According to vdW-DF2, Hf4ZnC2S (space group P-6m2) has a DOS within ~0.2 eV of EF of 0.497 states/eV per atom. According to PBEsol+DMFT, CoNiZn2 (space group P4/mmm) has a max. long-lived d moment (PM state) of 0.797 Bohr magnetons, a max. instantaneous d moment of 1.492 Bohr magnetons and a quasiparticle mass enhancement factor m*/mb of 2.408.